DFT results

## baddeleyite (zirconium oxide), S_O, charge -1, spin 1/2, on the O site with 3 Zr at a mean 2.09 Å, about C1 symmetry, nucleus: S with 4 Zr at 2.39 to 3.07 Å and 2 O at 2.69 to 2.72 Å, part of the defect, 2.42 Å from the atom with the most spin
HSE06 hybrid DFT results
remark: the isotropic part lacks core polarization
³³S principal hyperfine coupling constant of smallest magnitude: -3.64 MHz
intermediate-magnitude principal value of the ³³S hyperfine tensor: -3.92 MHz
largest-magnitude principal component of A(³³S): -4.34 MHz

## diamond cubic silicon, Hᵢ-S_Si associate, charge 0, spin 1/2, about C3v symmetry, nucleus: S with 3 Si at 2.33 to 2.34 Å, part of the defect, 2.33 Å from the atom with the most spin
HSE06 hybrid DFT results
remark: the cell is far too small for this state; the isotropic part lacks core polarization
³³S principal hyperfine coupling constant of smallest magnitude: 169 MHz
intermediate-magnitude principal value of the ³³S hyperfine tensor: 169 MHz
largest-magnitude principal component of A(³³S): 178 MHz

## wurtzite gallium(III) nitride in P6₃mc, V_N-S_N associate, charge +1, spin 1/2, about C1 symmetry, nucleus: S with 4 Ga at 2.26 to 2.34 Å, part of the defect, 3.61 Å from the atom with the most spin
HSE06 hybrid DFT results
remark: the isotropic part lacks core polarization
³³S principal hyperfine coupling constant of smallest magnitude: -0.69 MHz
intermediate-magnitude principal value of the ³³S hyperfine tensor: -0.80 MHz
largest-magnitude principal component of A(³³S): -1.65 MHz